Calculated properties

Calculations on the reaction Ir(MeCp)(cod)* → Ir(cod)* + (MeCp)* on Ir(111) precovered with 5.0 O per nm² (1.61 nm² cell, cod: 1,5-cyclooctadiene) with optB88-vdW//rev-vdW-DF2 (remark: the same calculation in rev-vdW-DF2 missed its lab check on clean surfaces' barriers; the barrier may be too high, as the path starts above the reactants' lowest state; any barrier to entering the layer is left out; the saddle is mainly another motion than the bond's breaking) yield an energy of the transition state relative to the gas-phase reactant of -0.51 eV.

Calculations on interstitial H at the Σ5 (310)[001] symmetric tilt grain boundary in rock-salt TiN (one solute atom per 0.57 nm²) with RPBE (remark: not checked against measurements) yield a segregation energy from an interstitial site in bulk TiN (negative if bound) (most stable site) of -2.32 eV.

Calculations on a free-standing HfO2 slab (parent phase: polar orthorhombic Pca21, orientation: (010), cation layers: 6) (polar axis c, 2×1 cell, bare, doped with 2 Al for Hf and 1 O vacancy per 53 Å² cell, dopants in the outermost cation layer at the face with the higher vacuum level before doping) with one-shot HSE06 on r2SCAN+rVV10 orbitals and geometries (remark: not checked against measurements) yield a solution energy (taking up corundum and giving off monoclinic HfO2) of 0.137 eV per Al.

With DFT (LDA), we obtain for w-ZnO:Cd with Cd at 8.33% of cation sites ((0001) film at -1% biaxial strain, one quasi-random Zn44Cd4O48 cell) (remark: the same calculation in r2SCAN+rVV10 missed its lab check) an optical permittivity perpendicular to c of 5.44 and an optical permittivity along c of 5.51.

Calculations on an oxygen vacancy close to the interface between amorphous SiO2 and (-201) β-Ga2O3 (4.2 Å into the amorphous SiO2 from interface 2, at a site bonded to 2 Si) with HISS (remark: one site in one model; the same calculation in HSE06 missed its lab check) yield an effective correlation energy U (charge +1) of 0.54 eV.

With DFT (r2SCAN), we obtain for a complex of an As-on-B antisite and H in an interstitial position in c-BAs (charge +1, C3v symmetry, local vibrational mode: the highest of 2, mainly a stretch of As-H) (remark: the cell may be too small) a harmonic wavenumber of 2061 cm-1, a harmonic wavenumber (64-site cell, one k-point) of 2055 cm-1 and a harmonic wavenumber (D in place of the defect's H) of 1464 cm-1.

With hybrid DFT (HSE06), we obtain for a Na dopant on an Al site in α-Al2O3 (R-3c) (net spin 1 μB at charge -1 and 0 μB at charge -2) (remark: the carrier changes its orbital on the way; from an extrapolated curve; such barriers missed their lab check, and real ones can be far lower) a classical capture barrier from the configuration-coordinate curves (hole capture at charge -2) of 0.04 eV.

Calculations on bond scission in Ta(CH3)3Cl2* yielding Ta(CH2)(CH3)2Cl2* + H* on Si-terminated TaSi2(10-12) after adsorption of an additional 11.8 Si atoms nm⁻² (1.53 nm² cell) with r2SCAN+rVV10//rev-vdW-DF2 (remark: the same calculation in rev-vdW-DF2 missed its lab check on clean surfaces' barriers; the surface itself rearranges; only an estimate, as no saddle converged) yield an activation barrier from the adsorbed reactant of 1.28 eV, an energy of the transition state relative to the gas-phase reactant of 0.55 eV and an energy of the transition state less that on the clean surface, both relative to the gas of 1.24 eV.

Calculations on the band of the O-C stretch of CH3 bonded to O (mixed with the rock of CH3 bonded to O; one mode per cell) at the reacting site after the step Si-H* + Hf(MeCp)2Me(OMe) → Si-Hf(MeCp)2(OMe)* + CH4 on H-passivated Si(100)-2×1 surface made up of H–Si–Si–H dimers (1.2 nm² cell) with r2SCAN+rVV10 (remark: the product may have lower forms) yield a harmonic wavenumber of 1166 cm-1.

Calculations on a Sc dopant on an In site in bixbyite In2O3 (C2-symmetric In site, charge +2) with DFT (r2SCAN) yield an on-site force constant of Sc (softest direction) of 14.5 eV/Å², an on-site force constant of Sc (intermediate direction) of 19.0 eV/Å² and an on-site force constant of Sc (stiffest direction) of 23.3 eV/Å².

With r2SCAN+rVV10, we obtain for ferroelectric orthorhombic (Pca2_1) Hf0.5Zr0.5O2(111) sandwiched between short-circuited Rh(111) electrodes (6 cation planes thick, ordered alloy, fcc Rh strained to fit the film, abrupt single-domain model, polarization counted from cubic fluorite, with 1/2 O removed and 1/2 F added for each outermost cation at its top interface, polarized toward the top interface, at the interface that the polarization points toward) (remark: not checked against measurements) a distance from the film's outermost cations to the electrode's first plane of 2.62 Å, a buckling of the electrode's first plane of 0.21 Å, a Bader charge of the nearer half of the electrode of -2.78 e/nm², a mean Bader charge of the film's outermost F of -0.81 e, a mean Bader charge of the film's outermost O of -1.22 e and a greatest height of the film's F beyond its outermost cations of 0.20 Å.

With LAK on r2SCAN geometries, we obtain for an O atom (bonded to 2 In and 2 Zn; 2.94 Å from the defect) at an O vacancy (charge 0; the missing O was bonded to 3 In; nearest metals In at 1.5 Å, In at 1.9 Å, In at 2.7 Å, In at 2.8 Å and Zn at 2.9 Å) in amorphous In-Zn-O with In:Zn = 5:1 (remark: such values missed their lab check; a learned potential made the glass) a quadrupole coupling C_Q of ¹⁷O of -1.73 MHz.

With ωB97M-V/SMD//B3LYP-D4, we obtain for the second transition state (TS2) on the pathway in which H2PO4⁻ attacks Zr(OH)3-OZr(OH)3 (a cluster representing ZrO2) in water and breaks its Zr–O bond (3 further explicit waters, etchant at 1 mol/L, a path on which the metal first binds the new group; at this point: H transfer) a Zr-O Wiberg bond order (bond to the leaving group) of 0.25 and an intrinsic atomic orbital charge on the leaving O of -0.74 e.

With r2SCAN on HSE06 geometries, we obtain for La on Zr's site next to a vacancy of O in ZrSiO4 (I41/amd) (charge +2, spin 1/2, about C1 symmetry, nucleus: Si with 4 O at 1.60 to 1.65 Å, 1.65 Å from the atom with the most spin) (remark: the defect's images may have set the spin's place) a net spin on the atom (in its Voronoi cell) of -0.010 electrons.

Calculations on the reaction TaH3Cp2* + H* → TaH2Cp2* + H2* on N-terminated ε-TaN(10-11) with RPBE//rev-vdW-DF2 (remark: an adsorbate's ring lies on the surface, and has nearly left its metal; the barrier may be far too high, as the path may not begin at the reactant's lowest pose; no saddle, and the path may rise further; a reactant or product has no intact minimum) yield an energy of the proposed path's top above the separately adsorbed reactants of 2.38 eV.

With DD-r2SCAN, we obtain for a complex of a Ge dopant on a Si site and a missing C atom in 4H-SiC (on the hexagonal site of Si and the quasi-cubic site of C, net spin 1 μB at charge +1 and 0 μB at charge 0) (remark: a lower electronic state was found; such values missed their lab check) an emission width at 0 K (electron capture at charge +1) of 0.39 eV and an emission width at 0 K (hole capture at charge 0) of 0.42 eV.

With DFT (r2SCAN), we obtain for an O atom (bonded to 1 In and 3 Zn at 1.89 to 2.14 Å) in amorphous In-Zn oxide (In:Zn = 2:1) (defect-free, quenched sample 6) (remark: such values missed their lab check; a learned potential made the glass) a quadrupole coupling C_Q of ¹⁷O of 2.08 MHz and a field-gradient asymmetry η of 0.27.

With DLPNO-CCSD(T)/CBS//B3LYP-D4 plus ωB97M-V/SMD solvation with no outer waters and a literature proton hydration energy, we obtain for the aqueous equilibrium [Sn(C3H2O4)(OH)2(H2O)2] ⇌ [Sn(C3H2O4)(OH)3(H2O)]⁻ + H⁺ (ligand, in any protonation state: malonate) (remark: the same calculation in ωB97M-V/SMD missed its lab check; the method's mean absolute error on like measurements is 4.4 log units) a pKa at 25 °C of 0.7.

Calculations on perovskite CaTiO3 with 2 Na substituting for Ca and 1 O vacancy per 8 formula units (lowest arrangement found, stress-free, space group P1, pseudocubic axes a ≤ b ≤ c) with DFT-PBEsol (remark: the same calculation in r2SCAN+rVV10 missed its lab check; the perovskite cell's tilts and polarity may come from its cation order; the cell is polar, so this may be a frozen ferroelectric's response) yield a soft-mode frequency along a of 84 cm-1, a soft-mode frequency along b of 84 cm-1, a soft-mode frequency along c of 86 cm-1, a soft-mode share of the ionic permittivity along a of 0.21, a soft-mode share of the ionic permittivity along b of 0.10 and a soft-mode share of the ionic permittivity along c of 0.28.

With hybrid DFT (HSE06), we obtain for a Te dopant on an O site in wurtzite ZnO (P63mc) (charge +1, spin 1/2, about C1 symmetry, nucleus: O with 4 Zn at 1.94 to 1.99 Å, 3.25 Å from the atom with the most spin) a principal ¹⁷O hyperfine value (smallest in size) of -4.59 MHz, a principal ¹⁷O hyperfine value (middle in size) of -4.65 MHz, a principal ¹⁷O hyperfine value (largest in size) of -25.0 MHz and a core-polarization part of the isotropic ¹⁷O hyperfine coupling of 5.64 MHz.

Calculations on a struck O lattice atom in InGaZnO4 (layered, Ga/Zn-ordered structure, axes b < a < c, bonded to 3 In and 1 Zn, 182-atom cell at 0 K, kicked about 3° off [001], 60° from pointing at a bonded neighbour, on a line that passes 1.7 Å from the Zn atom 4.1 Å ahead) with r2SCAN molecular dynamics (remark: this method missed its lab check in oxides; may be off, as a trajectory didn't conserve energy well) yield a threshold displacement energy (for any lasting damage) of 13.7 eV and a threshold displacement energy (for a Frenkel pair, not necessarily of the struck atom) of 13.7 eV.

With r2SCAN ΔSCF on r2SCAN+rVV10 geometries, we obtain for a surface Hf atom (bonded to 6 O, and to O of the adsorbate; 1.8 Å below the adsorbate-free surface's top heavy atom) beside the adsorbed product of the step O-SiH2(NHtBu)* + H2O → O-SiH2(OH)* + tBuNH2 (earlier: SiH2(NHtBu)2 binds at O-H and loses NHtBu as tBuNH2) on hydroxylated m-HfO2(-111) slab with 2.3 singly coordinated and 2.3 bridge-bonded OH groups per nm² of surface (coverage 0.76 per nm²) (remark: its lab check passed, but had no case like this; its calibration, in a metal, may not carry over; the product may have lower forms; less sure for a transition metal in a compound) a core-level Hf 4f7/2 binding energy (from the vacuum level of the adsorbate-free surface, calibrated to one measured line) of 21.49 eV.

Calculations on the band of the Si-O stretch of OH bonded to Si (mixed with the motion of the slab's own bonds; the higher in wavenumber of 2 such; one mode per cell) at the reacting site after the step O-HfCl3* + H2O2 → O-HfCl2(OOH)* + HCl (earlier: HfCl4 binds at O-H and loses Cl as HCl) on Q³ α-cristobalite SiO2(101) surface (4.9 SiOH nm⁻²) (1.6 nm² cell) with DFT-PBEsol (remark: not checked against measurements; the product may have lower forms; rough, from few k-points) yield an infrared intensity (per cell, summed over both in-plane directions) of 110 km/mol.

Calculations on the etch step (*N)2(*NH)SiF + HF(g) → (*N)2SiF2 + *NH2 (HF breaking the Si-N back bond (to *NH)) on Si3N4 (amorphous, surface NH2: 4.3 nm⁻², surface NH: 4.3 nm⁻²) (at the Si that starts bonded to F at 1.61, N at 1.70, N at 1.78 and N at 1.82 Å, whose 1.70 Å bond breaks, 1.16 nm² cell) with r2SCAN+rVV10 (remark: not checked against measurements; a proton is already shared or passed in the adsorbed state; one patch of a glass that a learned potential made; one site of one small amorphous model; the surface is metastable, as it has a lower form) yield an adsorption energy before reaction (negative if bound) of -0.78 eV.

With DD-PBE0 + transition-state theory with r2SCAN prefactors, we obtain for interstitial hydrogen in amorphous indium silicon oxide (In:Si = 14:1) (152-atom sample no. 1) (remark: a learned potential made the glass; the activation energy is too high, to judge by measurements on In-Ga-Zn oxides) an activation energy of the defect's diffusivity (charge +1, 100 to 400 °C) of 1.25 eV and a log10 of the diffusivity's Arrhenius prefactor in cm²/s (charge +1, 100 to 400 °C) of -1.5.

With r2SCAN+rVV10, we obtain for a single Ni adatom on 3% biaxially tensile-strained Mo(110) a distance to the nearest Mo atom (at its lowest site) of 2.38 Å, a height above the clean surface's outermost atom (at its lowest site) of 1.66 Å, a Bader charge (at its lowest site) of -0.44 e and a magnitude of its Hirshfeld spin moment (at its lowest site) of 0.00 μB.

Calculations on the reaction BCl3(g) + H* → BCl2* + HCl(g) (exchange with a surface group; the two bonds swap partners) at a surface Sn atom next to Ge on H-covered Ge(001)-2×1 (2.56 nm² cell) with rev-vdW-DF2//r2SCAN+rVV10 (remark: not checked against measurements) yield an activation barrier (from the adsorbed state) of 1.35 eV, a transition-state energy (relative to the separated reactants) of 0.96 eV, a reverse barrier (from the adsorbed products) of 0.60 eV and an overall barrier (largest rise from any state to a later one, desorption included) of 1.35 eV.

Calculations on an O atom (bonded to 3 Ga; 3.57 Å from the defect) at an O vacancy (charge 0; the missing O was bonded to 2 Ga and 1 Zn; nearest metals Ga at 1.7 Å, Ga at 1.7 Å, Zn at 2.8 Å, Ga at 3.2 Å and Ga at 3.3 Å) in a-In–Ga–Zn–O with cation ratio In:Ga:Zn = 1:3:2 with LAK on r2SCAN geometries (remark: such values missed their lab check; a learned potential made the glass) yield a quadrupole coupling C_Q of ¹⁷O of 5.91 MHz.

Calculations on the saddle point for B migration into the Ru(10-10) surface (1.4 B atoms/nm², between its most stable site on the surface and that up to 2.15 Å deep) with rev-vdW-DF2 yield a height of B above the clean surface's top atoms of 0.33 Å, a distance from B to the nearest Ru of 1.94 Å and a Bader charge of B of 0.22 e.

Calculations on vanadium (V, which isn't a vacancy) on Ti's site in rutile TiO2 (P42/mnm) (net spin 1 μB at charge 0 and 2 μB at charge -1) with hybrid DFT (HSE06) (remark: depends on the cell's size) yield a mass-weighted displacement ΔQ between the charge states (0/-1) of 4.01 amu^½ Å and a largest displacement of an atom between the charge states (0/-1) of 0.21 Å.

Calculations on Sn-substituted rutile GeO2 (P42/mnm) ([Sn] = 2.2×10²¹ cm⁻³, 6.25% of Ge sites) (periodic array of neutral dopants, at the undoped r2SCAN lattice) with DFT (r2SCAN) (remark: not checked against measurements) yield a mean linear lattice strain if the cell were freed of 0.626 %, a lattice strain along c if the cell were freed of 0.765 %, a lattice strain perpendicular to c if the cell were freed of 0.556 %, a linear lattice strain per dopant density of 2.80 Å³ and a calculated change in the band gap from the dopants' lattice strain alone of -0.267 eV.

Calculations on the transition state of the gas-phase protolysis Ru(Me-amd)2(CO)2 + N2H4 → Ru(Me-amd)(NH2NH)(CO)2 + HMe-amd (singlet path; HMe-amd: N,N'-dimethylacetamidine, Me-amd: N,N'-dimethylacetamidinate) with ωB97X-D3(BJ) yield a H-N distance (forming bond) of 1.19 Å and a H-N Mayer bond order (forming bond) of 0.59.